DFT results

According to DFT-HSE06, Ca2MgPd2(100) surface (Immm, #71) (8.6 Å thick film) has a work function Φ of 3.2 eV. At the DFT-HSE06 level, the neutral Ta_Na defect (4-fold site) in NaTaO3 (Cmcm, #63) (40 atoms per supercell) (remark: doubtful: the moment doesn't fit the electron count, so bands are partly filled on this k-mesh) shows a calculated width of the largest electronic gap close to EF of 3.043 eV, a calculated HOMO-LUMO gap of 0.000 eV, a total spin magnetic moment of the cell of 1.5 μ_B and a largest local spin magnetic moment μ_spin of 1.364 μ_B. When NaTaO3 (perovskite) is measured, the band gap is 4.0 eV (undoped photocatalyst). According to DFT-PBEsol, the neutral Al_Ta defect in TaCuAl6 (P4/mmm, #123) (32 atoms per supercell) has a DOS within ~0.4 eV of EF of 0.449 states/eV per atom. According to WC, Hg substituting for Au (next to 2 Au and 8 Cu) in Au5Cu4Al (P4/mmm) (1 in 20) has a DOS within ~0.4 eV of EF of 0.271 states/eV per atom. According to revTPSS, SbSe2 (C2/m, #12) has an electron effective mass of 0.22 m_e. According to DFT-HSE06, the Hf_Nb defect in eta-carbide Nb3Cr3C (1 out of 12) (remark: doubtful: the average over energy may be far from the value at the Fermi level itself, and can even change the other way) has a DOS within ~0.4 eV of EF of 0.383 states/eV per atom. At the DFT-HSE06 level, Mg2Cd3Se4Te (Cm) shows a calculated band gap of 1.6 eV. At the DFT-r2SCAN level, the P_Bi defect in Sc2BiO2 (I4/mmm, #139) (1 out of 5) shows a DOS within ~0.4 eV of EF of 0.129 states/eV per atom. At the G0W0+BSE level, a nanosheet of Bi2STeI2 (Pm, #6) (1 layer thick) shows an electron–hole binding energy of the lowest direct excitonic state of 0.637 eV and an EX (lowest bright state) of 2.215 eV. At the DFT-PBEsol level, La3Rh4Ga2(010) surface (C2/m, #12) (8.4 Å thick film) shows a calculated band gap of 0.0 eV. According to DFT-HSE06, the Pb_As defect (5-fold site) in LaAs5 (P2_1/m, #11) (1 out of 30) (remark: doubtful: it includes the strain energy of another functional's geometry) has a ΔE_sub of 0.8 eV. According to mBEEF, Sc2Pt2Ga (Immm, #71) has a DOS within ~0.2 eV of EF of 0.548 states/eV per atom. According to DFT-HSE06, the neutral Va_Se defect (3-fold site) in In5Se8 (I-4m2, #119) (26 atoms per supercell) (remark: doubtful: the average over energy may be far from the value at the Fermi level itself, and can even change the other way) has a DOS within ~0.4 eV of EF of 0.046 states/eV per atom. According to DFT-r2SCAN, W3CrB4 (Imm2, #44) has a DOS within ~0.2 eV of EF of 0.395 states/eV per atom. At the DFT-HSE06 level, a sheet of Sn2InSbTe5 (Cmc21) (2 layers) shows an electron affinity (EA) of 3.6 eV. According to SG4, AlN has a calculated band gap of 4.1 eV. Experiment gives it a band gap of 6.1 eV (wurtzite, 0 K). At the DFT-HSE06 level, La substituting for Sc in YScO3 (Pnma) (12.5% La) shows a unit-cell edge length a of 5.739 Å, a unit cell dimension b of 8.096 Å, a cell parameter along the c axis of 5.453 Å, a mean dopant-site bond length (CN = 6) of 2.322 Å and a relative change in volume per atom of 3.860 %. At the TASK level, IrCo4 (I4/m, #87) shows a calculated band gap of 0.0 eV. According to DFT-r2SCAN, AlTaNbW5 (Pm, #6) has a mass per unit volume of 15.57 g/cm³, an average nearest-neighbor distance of 2.734 Å, a unit-cell edge length a of 5.513 Å, a unit cell dimension b of 4.503 Å, a cell parameter along the c axis of 5.522 Å and a β (conventional cell) of 108.3 degrees. At the DFT-PBEsol level, Pd3Ni (P6_3/mmc, #194) shows a total magnetic moment per atom of 0.5 μB per atom. According to DFT-HSE06, FrPbSb(010) surface (C2/m, #12) (9.2 Å thick film) has a calculated direct band gap of 0.425 eV. At the MS0 level, a (100) thin film of Y2AuSi2 (slab thickness of about 10 Å, surface indexed in the ordered cell) shows a calculated band gap of 0.0 eV. According to DFT-r2SCAN, the neutral Va_P defect in ZrFe4P2 (P4_2/mnm, #136) (28 atoms per supercell) has a DOS within ~0.4 eV of EF of 0.577 states/eV per atom, a spin polarization around the Fermi energy of -31.64 %, a total spin magnetic moment of the cell of 37.86 μ_B and a largest local spin magnetic moment μ_spin of 2.737 μ_B. According to DFT-PBEsol, the neutral Va_W defect in Hf2Ta2WC5 (R-3m, #166) (pure-element reservoirs, 40-atom supercell) has a formation energy E_f of 2.2 eV. According to DFT-HSE06, ordered Sr0.5Ca0.5CrO4(100) surface (I-4m2, #119) (3.7 Å thick film) has an electron affinity (EA) of 3.6 eV. At the DFT-PBEsol level, Ca2Au6Sb(10-10) surface (P-3m1, #164) (16.5 Å thick film) shows a surface formation energy of 0.9 J m-2. According to DFT-PBEsol, Co3Cu5(11-20) surface (R-3m, #166) (6.2 Å thick film) (remark: doubtful) has a spin polarization around the Fermi energy of -60.88 %. At the DFT-PBEsol level, a vanadium-for-Te substitution in Ag2TeSe4 (Pbam, #55) (1 out of 4) shows a DOS within ~0.4 eV of EF of 0.371 states/eV per atom, a spin polarization around the Fermi energy of 14.07 %, a total spin magnetic moment of the cell of 1.182 μ_B and a largest local spin magnetic moment μ_spin of 1.161 μ_B. At the DFT-r2SCAN level, the As_Te defect (site 3 of 5) in a sheet of In2Ga4Te5Se (1 out of 15) shows a ΔE_sub of 1.5 eV. At the r²SCAN+D4 level, Li2CdTl(110) surface (F-43m, #216) (4.8 Å thick film) shows a calculated band gap of 0.0 eV. According to optB88-vdW, a sheet of MoReS4 (Pc) (1 layer) has a cleavage energy Ecl of 0.5 J m-2. According to DFT (LDA), Pt2CuAl(100) surface (I4/mmm, #139) (8.0 Å thick film) has a DOS within ~0.2 eV of EF of 0.452 states/eV per atom.